First-principles data

crystal, symmetry, system, functional, remark, result
Zn2Si2AsP3, C2, -, PET-OMAD-S (machine-learned potential), -, Debye temperature ΘD from the average sound velocity 446.2 K
FeVTa, Imma, -, HSE06, -, Debye temperature ΘD from the average sound velocity 363.0 K
(1 0 1) Bi2Fe surface, I4/mcm, 8.7 Å film, PBEsol, -, electron work function 4.02 eV
FeHf6Se2, P31m, "neutral hafnium vacancy (14-fold site), 27-atom cell, from the pure elements", HSE06, doubtful: it includes the strain energy of another functional's geometry, formation energy 2.28 eV